First-principles data

At the DFT-HSE06 level, Cd3Hg2ZnSbSe5 (Cm) (far pair) (remark: doubtful: it includes the strain energy of another functional's geometry) shows an interaction energy of the pair (negative for attraction) of 0.014 eV. According to DFT-r2SCAN, Al₄Ga₄ON₇ (No. 8) (close pair) (remark: doubtful) has an interaction energy of the pair (negative for attraction) of 0.371 eV. According to DFT-HSE06, Gd2Nb2PO7 (P1) (close pair) (remark: doubtful: it includes the strain energy of another functional's geometry) has an interaction energy of the pair (negative for attraction) of -3.859 eV. At the r2SCAN+D3(BJ) level, BiHg₇O₈ (No. 1) (middle pair) (remark: doubtful) shows an interaction energy of the pair (negative for attraction) of -0.812 eV. According to r2SCAN-L, ordered Hf₄.₅Ti₀.₅N₂ (No. 2) (close pair) (remark: doubtful: it includes the strain energy of another functional's geometry) has an interaction energy of the pair (negative for attraction) of -0.027 eV. According to DFT-HSE06, Al₇Mg₄Ge (No. 5) (far pair) (remark: doubtful: it includes the strain energy of another functional's geometry) has an interaction energy of the pair (negative for attraction) of -0.100 eV. At the SevenNet-0 (machine-learned potential) level, Ti9Sc2Al25 (Immm) (middle pair) shows an interaction energy of the pair (negative for attraction) of -0.108 eV. According to HSE12s, Pd₈CdTe₆ (No. 8) (close pair) (remark: doubtful: it includes the strain energy of another functional's geometry) has an interaction energy of the pair (negative for attraction) of 0.288 eV. According to DFT-PBEsol, LuSr₅O₁₂ (No. 8) (close pair) (remark: doubtful) has an interaction energy of the pair (negative for attraction) of -0.529 eV. According to HISS, Mo2Al2B7C (P1) (middle pair) (remark: doubtful: it includes the strain energy of another functional's geometry) has an interaction energy of the pair (negative for attraction) of -0.067 eV. At the vdW-DF-cx level, CdZn₁₁S₂Se₁₀ (No. 1) (close pair) (remark: doubtful: it includes the strain energy of another functional's geometry) shows an interaction energy of the pair (negative for attraction) of -0.009 eV. At the DFT-r2SCAN level, Zn₁₈Mg₃S₉P₂Te₁₀ (No. 8) (far pair) (remark: doubtful: the k-mesh, or the interpolation on it, may be too coarse) shows an interaction energy of the pair (negative for attraction) of -0.015 eV. At the rMS-RPBEl level, ordered Mg₁.₇₅Cd₀.₂₅Rh (No. 12) (close pair) (remark: doubtful: it includes the strain energy of another functional's geometry) shows an interaction energy of the pair (negative for attraction) of 0.026 eV. According to PET-OMAD-S (machine-learned potential), Hf7NbRh2Zn2 (P4mm) (middle pair) has an interaction energy of the pair (negative for attraction) of 0.006 eV. According to rVV10, Pd3Nb6S16Br2 (P1) (middle pair) (remark: doubtful: the reference from which the result counts may be unsound) has an interaction energy of the pair (negative for attraction) of -0.206 eV. At the r2SCAN+D3(BJ) level, BiTi₅Mg₃O₁₅ (No. 1) (close pair) (remark: doubtful: it includes the strain energy of another functional's geometry) shows an interaction energy of the pair (negative for attraction) of -0.764 eV.